First-principles data

- calcium aluminum nitride Ca₃AlN₃ (P4/mmm, #123): HSE06 lowest optical phonon at the zone centre (negative if imaginary) 114.8 cm⁻¹
- bismuth tungstate (Bi₂WO₆) (Aea2, #41), under an applied pressure of 2 GPa: HSE06 calculated smallest direct gap 3.126 eV